First-principles data

1. orthorhombic In2Al (Fddd), (010) surface, 4.8 Å film: r2SCAN surface formation energy 0.56 J/m^2
2. tetragonal TiTe4 (P4/mcc), (110) surface, 9.1 Å film: WC (remark: doubtful: it includes the strain energy of another functional's geometry) surface formation energy 0.24 J/m^2
3. tetragonal Ti2PdSi2 (P4/mbm), (100) surface, 9.3 Å film: HSE06 (remark: doubtful: it includes the strain energy of another functional's geometry) surface formation energy 2.24 J/m^2
4. hexagonal HfPdNiAl (P63mc), (11-20) surface, 10.4 Å film: GAM (remark: doubtful: it includes the strain energy of another functional's geometry) surface formation energy 2.05 J/m^2
5. orthorhombic ordered Hf0.25Ti1.75N (Imm2), (010) surface, 10.4 Å film: HSE06 (remark: doubtful: it includes the strain energy of another functional's geometry) surface formation energy 2.46 J/m^2
6. rhombohedral CuCrS2 (R3m), (11-20) surface, 6.9 Å film: SCAN (remark: doubtful: it includes the strain energy of another functional's geometry) surface formation energy 0.81 J/m^2
7. hexagonal MgPd3Au3 (P63/m), (0001) surface, 9.3 Å film: vdW-DF3-opt2 (remark: doubtful: it includes the strain energy of another functional's geometry) surface formation energy 1.26 J/m^2
8. Heusler NbNi2Sn, (110) surface, 13.0 Å film: r2SCAN surface formation energy 1.42 J/m^2
9. trigonal Ti3Co2Cu (P-3m1), (10-10) surface, 14.5 Å film: EAM (force field) surface formation energy 1.87 J/m^2
10. tetragonal TiTaNb2N4 (P4mm), (110) surface, 10.8 Å film: HSE06 (remark: doubtful: it includes the strain energy of another functional's geometry) surface formation energy 1.30 J/m^2
11. Zr3C2N (P-3m1), (10-10) surface, 8.5 Å film: r²SCAN+SOC surface formation energy 3.81 J/m^2
12. hexagonal BaRh2Sn (P63/mmc), (10-10) surface, 11.8 Å film: PET-OMAD-S (machine-learned potential) surface formation energy 1.31 J/m^2
13. orthorhombic MnCoGe (Pnma), (001) surface, 7.0 Å film: PET-OMat-S (machine-learned potential) surface formation energy 2.06 J/m^2
14. CaCO3-IIIb (P-1), (010) surface, 12.1 Å film: HSE06 (remark: doubtful: it includes the strain energy of another functional's geometry) surface formation energy 0.42 J/m^2 [experimental value: CaCO3 (R-3c): surface energy = 0.23 J/m² (experimental)]
15. monoclinic KAuCl4 (P21/c), (001) surface, 18.1 Å film: r2SCAN surface formation energy 0.13 J/m^2
16. InAs (P42/mnm), (001) surface, 10.8 Å film: MACE-MPA-0 (machine-learned potential) surface formation energy 0.47 J/m^2 [experimental value: InAs (F-43m): surface energy = 0.43 J/m² (single crystal, (110) face, indentation)]
17. monoclinic Ti3Cu2Al4 (C2/m), (010) surface, 6.4 Å film: HSE06 (remark: doubtful: it includes the strain energy of another functional's geometry) surface formation energy 1.86 J/m^2
18. tetragonal ScFe4As2 (P42/mnm), (100) surface, 10.4 Å film: PET-OMat-S (machine-learned potential) surface formation energy 1.52 J/m^2
19. monoclinic Ba2PtAs2 (C2/m), (010) surface, 6.4 Å film: vdW-DF3-opt1 (remark: doubtful: it includes the strain energy of another functional's geometry) surface formation energy 0.87 J/m^2
20. tetragonal CaFe2Si2 (I4/mmm), (101) surface, 3.6 Å film: HSE06 (remark: doubtful: it includes the strain energy of another functional's geometry) surface formation energy 1.52 J/m^2
21. monoclinic Bi2SO6 (C2/c), (001) surface, 7.8 Å film: r2SCAN surface formation energy 0.43 J/m^2
22. Heusler ScCu2Ga, (110) surface, 6.5 Å film: PBEsol surface formation energy 1.56 J/m^2
23. tetragonal Mg4ScSe5 (I4/mmm), (100) surface, 5.8 Å film: r2SCAN surface formation energy 0.92 J/m^2
24. monoclinic MnCO3 (P2/c), (010) surface, 14.3 Å film: vdW-DF-C09 (remark: not the ground state; doubtful: it includes the strain energy of another functional's geometry) surface formation energy 1.11 J/m^2